Task: estimate the r2SCAN+rVV10//rev-vdW-DF2 result for the reaction Mo(N(CH3)2)* → Mo* + N(CH3)2* on Si-terminated tetragonal MoSi2(112) (remark: this method puts whole depositions too far uphill).
Answer: reaction energy with each species adsorbed separately 0.36 eV

Task: estimate the DFT-LDA result for Sr and Zr co-doped wurtzite AlN (4.17% and 4.17% of cation sites, respectively) (stress-free, Al44Sr2Zr2N48 SQS supercell, one configuration, monodomain) (remark: the same calculation in r2SCAN+rVV10 missed its lab check).
Answer: piezoelectric coefficient d33 8.3 pm/V, piezoelectric coefficient d31 -3.4 pm/V, piezoelectric coefficient d15 -4.0 pm/V and d33,f (clamped film, along c) 5.79 pm/V

Q: What does r2SCAN+rVV10 give for a single Cu adatom on Ta(110) with Si in a quarter of its top layer (remark: the added element's arrangement is assumed)?
A: The nearest-neighbor Si distance at the lowest-energy site is 2.30 Å, the vertical adatom height in the most favourable adsorption site, referenced to the clean surface's outermost atom is 1.42 Å, the Bader charge in the ground-state adsorption site is -0.53 e and the abs(m_s) of the adatom from Hirshfeld partitioning, lowest-energy adsorption site is 0.00 Bohr magnetons.

Q: What does a mean-field microkinetic model on r2SCAN+rVV10//rev-vdW-DF2 (worse than guessing on published processes) give for thermal (plasma-free) ALD of Ir on Ir(111), IrF6 + NH3 chemistry (doses: 10 Pa for 2 s then 100 Pa for 10 s, with 5 s purges) (remark: this model missed its lab check; no growth of Ir; that may be false, as this functional puts deposition too far uphill)?
A: The net number of Ir atoms deposited per unit area per cycle at 100 °C is 0.00 atoms/nm², the net number of Ir atoms deposited per unit area per cycle at 200 °C is 0.00 atoms/nm², the net number of Ir atoms deposited per unit area per cycle at 300 °C is 0.00 atoms/nm² and the net number of Ir atoms deposited per unit area per cycle at 400 °C is 0.00 atoms/nm².

Task: estimate the harmonic transition-state theory on RPBE//rev-vdW-DF2 result for SiF3CH3* → SiF2CH3* + F* on the Si-terminated Mo3Si(110) surface (remark: the reactant is unbound in this method, so this means little).
Answer: log₁₀ of the forward rate constant k_f (s⁻¹) at 200 °C 0.2, log₁₀ of the forward rate constant k_f (s⁻¹) at 300 °C 2.2 and log₁₀ of the forward rate constant k_f (s⁻¹) at 400 °C 3.7

Q: What does r2SCAN on HSE06 geometries give for a C-on-O substitution in alpha-quartz SiO2 [P3221] (charge +1, spin 1/2, about C1 symmetry, nucleus: Si with 3 O at 1.58 to 1.86 Å and 1 C at 1.84 Å, part of the defect, 1.84 Å from the atom with the most spin) (remark: this charge is never the stable one; the isotropic part lacks core polarization)?
A: The ²⁹Si Fermi contact term is 59.3 MHz and the silicon-29 dipolar hyperfine coupling constant (A∥ − A_iso)/2 is -3.10 MHz.

Task: estimate the rev-vdW-DF2 result for the reaction Rh(cyclo[CCHCHCHCH])(CO)2* → Rh(CO)2* + cyclo[CCHCHCHCH]* on Si-terminated MnP-type RhSi(011) (axes b < a < c).
Answer: Rh–C distance in the transition state, breaking bond 2.76 Å, ν_imag of the transition state (magnitude, slab frozen) 115 cm^-1, total net Bader charge of the adsorbed species in the TS geometry -1.49 e and ZPE correction to E_a,fwd -0.01 eV

Task: estimate the transition-state theory on HSE06-D3(BJ)//r2SCAN+rVV10 result for HfCl4 adsorbed on a full inhibitor layer of bis(dimethylamino)dimethylsilane (bound by SiMe2(NMe2)2 + H* → SiC4H12N* + C2H7N; 1.7 per nm²) on amorphous HfO2 with 6.7 OH per 100 Å² of surface (1.19 nm² surface unit cell) (remark: not checked against measurements; one patch of a glass that a learned potential made; with estimated vibrations).
Answer: Arrhenius parameter E_a of molecular desorption at 250 °C 2.46 eV, log10 k_des (k_des in s⁻¹) for desorption of the intact molecule at 150 °C -10.8, log10 k_des (k_des in s⁻¹) for desorption of the intact molecule at 250 °C -5.2 and log10 k_des (k_des in s⁻¹) for desorption of the intact molecule at 350 °C -1.4

Task: estimate the RPA+rSE@PBEsol//r2SCAN+rVV10 result for adsorbed H2O on β-Si3N4(0001) with surface densities of 6.0 nm⁻² OH and 6.0 nm⁻² NH (intact molecule, surface coverage 0.67 nm^-2) (remark: not checked against measurements; the surface is metastable, as it has a lower form).
Answer: adsorption energy, negative when adsorption is favourable -0.56 eV

Task: estimate the B2GP-PLYP-D3(BJ)//ωB97X-D3(BJ) result for the gas-phase dissociative electron attachment e⁻ + [Al(NMe2)3]2 → Al(NMe2)3⁻ + Al(NMe2)3 (remark: not checked against measurements).
Answer: E_th (thermochemical, 0 K) 2.37 eV

Q: What does DFT (r2SCAN) give for a W-on-Rh substitution in RhAl [Pm-3m] (remark: not checked against measurements)?
A: The defect formation energy relative to the lowest-energy W site at the Rh-rich limit where a native defect becomes spontaneous is 0.94 eV, the defect formation energy relative to the lowest-energy W site at the Al-rich limit where a native defect becomes spontaneous is 0.00 eV and the formation energy relative to the most stable W site, at the midpoint of the chemical potential range is 0.00 eV.

Task: estimate the DD-r2SCAN result for a Sb-on-La substitution in hexagonal La2O3 [P-3m1] (energetically preferred configuration in each charge state) (remark: not checked against measurements).
Answer: minimum principal component of the elastic dipole tensor for q = 0 (positive = expansive) -2.4 eV, median of the three elastic dipole tensor eigenvalues for the defect with charge 0 (positive when the crystal tends to expand) -2.4 eV and largest principal value of the elastic dipole tensor in charge state 0 (positive for lattice expansion) -0.2 eV